Simulation summary

1. pristine amorphous HfO$_{2}$, tricarbonyl(2,3-dimethylbutadiene)ruthenium adsorbed, supercell area 1.19 nm², p$_{gas}$ = 10 Pa: transition-state theory on optB88-vdW//r2SCAN+rVV10 (remark: not checked against measurements; one patch of a glass that a learned potential made) log10 of the equilibrium fractional coverage by the intact molecule, ignoring reactions (250 °C) -3.1
2. bare TiN(100), tricarbonyl(cycloheptatriene)molybdenum adsorbed on a full inhibitor layer of 3-hexyne (bound by hexyne → C6H9* + ½ H2; 2.8 per nm²), 1.78 nm² cell, gas at 10 Pa: transition-state theory on optB88-vdW//r2SCAN+rVV10 (remark: not checked against measurements; with estimated vibrations) log10 of the equilibrium fractional coverage by the intact molecule, ignoring reactions (250 °C) -7.3
3. OH-terminated amorphous SiO$_{2}$ (4.1 OH nm⁻²), Mo(CO)6 adsorbed on a full inhibitor layer of (dimethylamino)dimethyl(octyl)silane (bound by SiMe2(nOct)(NMe2) + H* → SiC10H23* + C2H7N; 2.8 per nm²), supercell area 1.45 nm², p$_{gas}$ = 10 Pa: transition-state theory on ωB97M-V//r2SCAN+rVV10 (remark: not checked against measurements; one patch of a glass that a learned potential made; the slab has a lower form; with estimated vibrations) log10 of the equilibrium fractional coverage by the intact molecule, ignoring reactions (250 °C) -5.3
4. clean (110) surface of tungsten, HfCl4 adsorbed on a full inhibitor layer of benzoic acid (bound by PhCOOH → C7H5O2* + ½ H2; 2.0 per nm²), less one molecule per cell,, supercell area 1.48 nm², p$_{gas}$ = 10 Pa: transition-state theory on r2SCAN+rVV10 (remark: not checked against measurements; with estimated vibrations) log10 of the equilibrium fractional coverage by the intact molecule, ignoring reactions (250 °C) 0.0
5. clean (111) surface of copper, (2,4-dimethylpentadienyl)(ethylcyclopentadienyl)ruthenium adsorbed on a full inhibitor layer of acetylacetone (enol) (bound by Hacac → C5H7O2* + ½ H2; 2.7 per nm²), less one molecule per cell,, supercell area 1.48 nm², p$_{gas}$ = 10 Pa: transition-state theory on rev-vdW-DF2//r2SCAN+rVV10 (remark: not checked against measurements; with estimated vibrations) log10 of the equilibrium fractional coverage by the intact molecule, ignoring reactions (250 °C) -6.9